Calculated properties

| formula | space group | method | result |
|---|---|---|---|
| rhombohedral CPZr2 | R-3m | r2SCAN | mean Zr Bader volume 12.5 Å^3; mean C Bader volume 15.7 Å^3; mean P Bader volume 22.1 Å^3 |
| cubic AgCu4Sb | F-43m | r2SCAN | intraband plasma frequency 4.40 eV; square root of the mean-square Fermi velocity 8.89 ×10⁵ m/s; interconnect figure of merit ρλ 23.1 ×10⁻¹⁶ Ω m² |